Calculated properties

At the r2SCAN on r2SCAN+rVV10 geometries level, intact adsorbed BF3 on bare (001) surface of monoclinic HfO₂ (surface coverage 0.95 nm⁻²) (remark: the surface is metastable, as it has a lower form; partly dissociated, with a bond stretched by over 18%; at best metastable, as a reacted form is lower; a bond of the surface opens) shows a ΔVL on adsorption with respect to the adsorbate-free substrate of 0.63 eV.